[RPBE on r2SCAN geometries] W (wolfram) in No. 223, dissolved Na (remark: the same calculation in r2SCAN missed its lab check on differences between solutes): equilibrium vacancy-mechanism diffusion activation energy Q, measured from its lowest-energy site = 5.68 eV